With BLYP, we obtain for HfZr3C4 (space group Cmmm) a N(E) within ~0.4 eV of E_F of 0.157 states/eV per atom. With rev-vdW-DF2, we obtain for Mo2SSeTe2 (space group P3m1) a formation enthalpy of -0.52 eV per atom.